Computed values

Q: What does PET-MAD-S 1.6 (machine-learned potential) give for the Ba-Ag compound Ba2Ag (space group Pnma) (remark: without LO-TO splitting)?
A: The highest-frequency Γ mode without LO–TO splitting is 101 cm⁻¹.

Task: estimate the PET-OMAD-S (machine-learned potential) result for the Y-Ir-In compound Y5Ir4In (space group P4/mmm) (remark: without LO-TO splitting).
Answer: highest-frequency Γ mode without LO–TO splitting 218 cm⁻¹

Task: estimate the PBEsol result for Sr3Ga2O6 (strontium gallium oxide) (space group I4/mmm) (remark: without LO-TO splitting).
Answer: highest-frequency Γ mode without LO–TO splitting 635 cm⁻¹

Task: estimate the PET-OMat-S (machine-learned potential) result for the Nb-W-Mo compound NbW2Mo8 (space group C2/m) (remark: without LO-TO splitting).
Answer: highest-frequency Γ mode without LO–TO splitting 252 cm⁻¹

Q: What does PBEsol give for La2Ni2O5 (lanthanum nickel oxide) (space group P4_2/m) (remark: without LO-TO splitting)?
A: The highest-frequency Γ mode without LO–TO splitting is 588 cm⁻¹.

Task: estimate the PET-MAD-S 1.6 (machine-learned potential) result for Zr3CuAl3Si2 (space group P-62m) (remark: without LO-TO splitting).
Answer: highest-frequency Γ mode without LO–TO splitting 340 cm⁻¹

Q: What does PET-OMat-S (machine-learned potential) give for CCoFeGe2La2 (space group Cm) (remark: without LO-TO splitting)?
A: The highest-frequency Γ mode without LO–TO splitting is 838 cm⁻¹.

Task: estimate the PET-MAD-S 1.6 (machine-learned potential) result for FrYO2 (francium yttrium oxide) (space group P6_3/mmc) (remark: without LO-TO splitting).
Answer: highest-frequency Γ mode without LO–TO splitting 490 cm⁻¹

Q: What does PBEsol give for Sc4HfN5 (scandium hafnium nitride) (space group Immm) (remark: without LO-TO splitting)?
A: The highest-frequency Γ mode without LO–TO splitting is 572 cm⁻¹.

Task: estimate the PBEsol result for Y2RhNiAl (space group Imm2) (remark: without LO-TO splitting).
Answer: highest-frequency Γ mode without LO–TO splitting 320 cm⁻¹

Q: What does MACE-MPA-0+D3(BJ) (machine-learned potential) give for Sr8N4O (space group F-43m) (remark: without LO-TO splitting)?
A: The highest-frequency Γ mode without LO–TO splitting is 397 cm⁻¹.

Task: estimate the PBEsol result for SrCu3Ge2 (strontium copper germanide) (space group C2/m) (remark: without LO-TO splitting).
Answer: highest-frequency Γ mode without LO–TO splitting 253 cm⁻¹

Q: What does PBEsol give for MoMnFeGa (space group F-43m) (remark: without LO-TO splitting)?
A: The highest-frequency Γ mode without LO–TO splitting is 294 cm⁻¹.

Q: What does PBEsol give for the La-Rh-Ga compound LaRhGa (space group P-62m) (remark: without LO-TO splitting)?
A: The highest-frequency Γ mode without LO–TO splitting is 192 cm⁻¹.

Q: What does PBEsol give for TiNb2Ge2 (space group P4/mbm) (remark: without LO-TO splitting)?
A: The highest-frequency Γ mode without LO–TO splitting is 324 cm⁻¹.

Task: estimate the r2SCAN result for the Fe-Ni-Al compound Fe4NiAl5 (space group P4/mmm) (remark: doubtful: it relaxed to a cell whose proportions differ from the given one's by over 8%; without LO-TO splitting).
Answer: highest-frequency Γ mode without LO–TO splitting 396 cm⁻¹

Q: What does PBEsol give for the Mo-Ru-Co compound MoRu2Co (space group P-6m2) (remark: without LO-TO splitting)?
A: The highest-frequency Γ mode without LO–TO splitting is 264 cm⁻¹.

Task: estimate the PET-OMat-S (machine-learned potential) result for Co4InS8 (cobalt indium sulfide) (space group F-43m) (remark: without LO-TO splitting).
Answer: highest-frequency Γ mode without LO–TO splitting 395 cm⁻¹

Q: What does SevenNet-l3i5 (machine-learned potential) give for Mg4Ag3Ge (magnesium silver germanide) (space group R-3m) (remark: without LO-TO splitting)?
A: The highest-frequency Γ mode without LO–TO splitting is 211 cm⁻¹.

Q: What does PET-OMat-S (machine-learned potential) give for As2Ni7Te (space group I4/mmm) (remark: without LO-TO splitting)?
A: The highest-frequency Γ mode without LO–TO splitting is 274 cm⁻¹.

Q: What does PET-OMat-S (machine-learned potential) give for the Ba-Cu-Zn compound BaCuZn2 (space group R3m) (remark: without LO-TO splitting)?
A: The highest-frequency Γ mode without LO–TO splitting is 184 cm⁻¹.

Task: estimate the PET-MAD-S 1.6 (machine-learned potential) result for the Ag-Cu-In compound Ag4CuIn (space group Amm2) (remark: without LO-TO splitting).
Answer: highest-frequency Γ mode without LO–TO splitting 172 cm⁻¹

Q: What does MACE-MPA-0 (machine-learned potential) give for Cl5Cs2MoO (space group I4mm) (remark: without LO-TO splitting)?
A: The highest-frequency Γ mode without LO–TO splitting is 885 cm⁻¹.

Task: estimate the EAM (force field) result for the Pd-Ni-Cu compound PdNiCu2 (space group R-3m) (remark: without LO-TO splitting).
Answer: highest-frequency Γ mode without LO–TO splitting 271 cm⁻¹

Task: estimate the PBEsol result for the Ca-Zn-Al compound CaZn3Al (space group I4mm) (remark: without LO-TO splitting).
Answer: highest-frequency Γ mode without LO–TO splitting 307 cm⁻¹

Q: What does PET-OMAD-S (machine-learned potential) give for ordered HgS0.5Se0.5 (space group I-42d) (remark: without LO-TO splitting)?
A: The highest-frequency Γ mode without LO–TO splitting is 259 cm⁻¹.

Task: estimate the PBEsol result for HfTi2C3 (hafnium titanium carbide) (space group I4/mmm) (remark: without LO-TO splitting).
Answer: highest-frequency Γ mode without LO–TO splitting 676 cm⁻¹

Task: estimate the MACE-MPA-0 (machine-learned potential) result for La2AsSb (space group P63/mmc) (remark: without LO-TO splitting).
Answer: highest-frequency Γ mode without LO–TO splitting 145 cm⁻¹

Task: estimate the PET-OMat-S (machine-learned potential) result for the Co-Pd-Ni compound Co2PdNi2 (space group R-3m) (remark: without LO-TO splitting).
Answer: highest-frequency Γ mode without LO–TO splitting 271 cm⁻¹

Q: What does PBEsol give for Au2SnSb2 (gold tin antimonide) (space group R-3m) (remark: without LO-TO splitting)?
A: The highest-frequency Γ mode without LO–TO splitting is 124 cm⁻¹.

Task: estimate the PBEsol result for the Fe-Pt-Ni compound Fe4Pt3Ni (space group P4/mmm) (remark: without LO-TO splitting).
Answer: highest-frequency Γ mode without LO–TO splitting 276 cm⁻¹

Q: What does PET-OMat-S+D3(BJ) (machine-learned potential) give for HfTiSnS6 (space group Cm) (remark: without LO-TO splitting)?
A: The highest-frequency Γ mode without LO–TO splitting is 352 cm⁻¹.